Computed values

Cs2RbMn2Cl7 (I4/mmm)
functional: r²SCAN+U+rVV10
average net Bader charge per Cs atom: 0.86 e
average net Bader charge per Rb atom: 0.88 e
average net Bader charge per Mn atom: 1.46 e
average net Bader charge per Cl atom: -0.79 e

C6H9IS3 (P-1)
functional: r²SCAN+rVV10
Pugh's ratio B/G: 2.67
longitudinal speed of sound: 2.85 km s⁻¹
speed of sound (transverse waves): 1.43 km s⁻¹
mean acoustic wave velocity: 1.60 km s⁻¹
Debye temperature: 200 K
minimum phonon thermal conductivity: 0.56 W/m·K

La8IrSn2 (C2/m)
functional: DFT-r2SCAN
zz component of the Sn electric-field-gradient tensor in its principal axis system: -5.87 ×10²¹ V/m²
Sn-site field-gradient asymmetry parameter: 0.80

Ca2HoSbO6 (R3), Mössbauer hyperfine parameters of 121Sb
functional: DFT-r2SCAN
Sb isomer shift δ (vs. InSb): 8.31 mm/s
signed quadrupole coupling constant (QCC) of Sb: -0.32 mm/s
zz component of the Sb electric-field-gradient tensor in its principal axis system: 0.74 ×10²¹ V/m²
Sb-site field-gradient asymmetry parameter: 0.00